{"formula": "AgNi2CoF8", "sg": "Cmmm", "case": "at 300 K", "xc": "r2SCAN+U", "cubic forces at classical thermal displacements percent of harmonic": 22, "four phonon percent of heat carrying phonons scattering": 11, "tunnelling percent of conductivity": 12}
{"formula": "ZrSe5", "sg": "Cmcm", "xc": "r2SCAN+rVV10", "remark": "has imaginary modes; may be too low, without LO-TO splitting", "highest phonon frequency [cm-1]": 311}
{"formula": "CaAg(SeO3)2", "sg": "C2/c", "xc": "r2SCAN and HSE06", "electronic permittivity": 3.84, "ionic permittivity": 4.16, "refractive index": 1.96, "birefringence": 0.464, "reflectance below the gap": 0.105, "electronic polarisability [Å³ per formula unit]": 17.7}
{"formula": "GdPt2Si2", "sg": "P4/nmm", "xc": "r2SCAN", "remark": "without LO-TO splitting", "highest zone-center phonon [cm-1]": 385}